DFT (PBEsol) predicts that Co$_2$PdSn$_4$ (R-3m) (biaxial ε$_∥$ = +1.5%, (0001) plane) has an electronic DOS in a window of about ±0.2 eV centered on the Fermi energy of 0.641 states/eV per atom, a strain energy of 4.776 meV per atom and an average in-plane normal stress (+ tensile, − compressive) of 2.658 GPa. optB86b-vdW predicts that Al$_2$B (P-3m1) has an electronic DOS in a window of about ±0.2 eV centered on the Fermi energy of 0.274 states/eV per atom.